{"formula": "ScHfPt₄In₂", "sg": "P-6m2, #187", "xc": "r2SCAN+SOC", "electronic density of states near the Fermi level (within about 0.4 eV) [states/eV per atom]": 0.484}
{"formula": "MgLaZn₂In", "sg": "I-4m2, #119", "xc": "r2SCAN+D4+SOC", "volume per atom [A^3/atom]": 22.3}
{"formula": "SiSTe", "sg": "P-1, #2", "case": "Al at the Si position, 1 in 12", "xc": "r2SCAN+D3(BJ)", "highest spin moment of any atom [μB]": 0.186}
{"formula": "Ba₂LaRuO₆", "sg": "P-1, #2", "case": "Na at the Ba position, 1 in 6", "xc": "TM", "remark": "not the ground state", "cell spin magnetic moment [μB]": 8, "highest spin moment of any atom [μB]": 1.867}
{"formula": "AgAl(100) slab", "sg": "C2/m, #12", "case": "12.2 Å film", "xc": "r2SCAN+D3(BJ)+SOC", "remark": "doubtful: it includes the strain energy of another functional's geometry", "surface energy γ [J m⁻²]": 1.49}
{"formula": "TaCo₄Al₅(101) slab", "sg": "P4/mmm, #123", "case": "5.6 Å film", "xc": "hybrid DFT (HSE06)", "electronic density of states near the Fermi level (within about 0.2 eV) [states/eV per atom]": 0.420}
{"formula": "HfPt₄In", "sg": "P2₁/m, #11", "xc": "HISS", "electronic density of states near the Fermi level (within about 0.4 eV) [states/eV per atom]": 0.230}
{"formula": "MgZn5Se4Te2", "sg": "P31m", "case": "(10-10) surface, 18.5 Å film", "xc": "hybrid DFT (HSE06)", "computed E_gap [eV]": 2.60}